{"compound": "CoNiCu", "space_group": "I4mm", "method": "EAM (force field)", "mean atomic volume [Å³/atom]": 11}
{"compound": "bromoform (CHBr3)", "space_group": "P63", "method": "r2SCAN+D3(BJ)", "theoretical E_gap [eV]": 4.0}
{"compound": "TcPt3O6", "space_group": "Cmmm", "system": "+1.5% biaxial strain in the (010) plane", "method": "HSE", "theoretical E_gap [eV]": 0.0}
{"compound": "V₅Mo", "space_group": "P3̄m1, No. 164", "method": "HSE", "remark": "doubtful: it relaxed to a cell whose proportions differ from the given one's by over 8%", "mean atomic volume [Å³/atom]": 13}
{"compound": "PtCu₅Al₄", "space_group": "P3m1, No. 156", "system": "-2.4% biaxial strain in the (0001) plane", "method": "HSE", "mean atomic volume [Å³/atom]": 14}
{"compound": "Ti₃SnN", "space_group": "Cmcm, No. 63", "method": "r²SCAN", "E_form [eV atom⁻¹]": -1.1}
{"compound": "C₁₀H₁₀Fe", "space_group": "P2₁/c, No. 14", "system": "at 2 GPa", "method": "rVV10", "theoretical minimum vertical band gap [eV]": 2.527}
{"compound": "Pb4S2SeTe", "space_group": "R-3m", "system": "R-3m order with 20% unlike pairs", "method": "HSE", "remark": "doubtful: it includes the strain energy of another functional's geometry", "total energy with respect to the R3̄m configuration with 40% unlike-atom pairs [meV atom⁻¹]": -0.474}
{"compound": "Mg2Gd", "space_group": "Fd-3m", "method": "rSCAN", "N(E) within ~0.2 eV of E_F [states/eV per atom]": 0.937, "near-E_F spin polarization [%]": 16.28, "max. atomic spin moment m_s [Bohr magnetons]": 7.191}
{"compound": "C₈H₆N₂O₂Se₄", "space_group": "P1̄, No. 2", "system": "+0.8% biaxial strain in the (100) plane", "method": "r2SCAN+D3(BJ)", "lattice strain perpendicular to the (100) planes [%]": -0.611}
{"compound": "SrIrRhO₆", "space_group": "P3̄1m, No. 162", "method": "TASK", "net magnetic moment μ [μB/atom]": 0.2}
{"compound": "IrCo3", "space_group": "Imm2", "method": "AM05", "N(E) within ~0.2 eV of E_F [states/eV per atom]": 1.114, "mean magnitude of the group velocity on the Fermi surface [10⁵ m/s]": 2.725, "near-E_F spin polarization [%]": -15.20, "max. atomic spin moment m_s [Bohr magnetons]": 1.637}
{"compound": "AuGe4", "space_group": "P3121", "system": "on the lattice of IrGe4", "method": "r²SCAN", "average distance from each atom to its closest neighbor [angstrom]": 2.501, "average distance from the Au site to its 8 nearest neighbors [angstrom]": 2.621}
{"compound": "Ti₂HfMoC₄", "space_group": "C2/m, No. 12", "system": "on the lattice of Ti2VMoC4", "method": "GGA-PBEsol", "N(E) within ~0.2 eV of E_F [states/eV per atom]": 0.301, "Voigt–Reuss–Hill shear modulus [GPa]": 246.8, "modulus of elasticity (Hill average) [GPa]": 613.1, "Poisson's ratio (Hill)": 0.242, "aggregate compressional wave velocity V_P [km s⁻¹]": 8.966, "aggregate shear-wave velocity V_S [km s⁻¹]": 5.231}
{"compound": "CoPdB₂", "space_group": "Pmc2₁, No. 26", "method": "SevenNet-l3i5 (machine-learned potential)", "remark": "without LO-TO splitting", "highest phonon wavenumber at q = 0 (without LO–TO splitting) [cm-1]": 751}
{"compound": "CsErO₂", "space_group": "R3̄m, No. 166", "method": "GGA-PBEsol", "E_form [eV atom⁻¹]": -2.6}